Simulation summary

When MgNb2Rh2 in P4/mbm is calculated with r²SCAN, the volume per atom is 17.0 Å^3/atom.
We ran r²SCAN+rVV10 on CsAm2Cl8 in C2/m and found that its volume per atom is 26.5 Å^3/atom.